Simulation summary

We ran revPBE+D3 on sphalerite-type cadmium selenide and found that its elastic stiffness c33 is 59.3 GPa, its elastic stiffness c44 is 18.9 GPa and its elastic stiffness c66 is 18.9 GPa.

When CrCl3 (space group C2/m) is calculated with r2SCAN-L, the spin moment at the Cr site is 2.65 Bohr magnetons. Experimentally, CrCl3 (vacancy-ordered CdCl2 type) has an ordered moment of 3 μB (for Cr).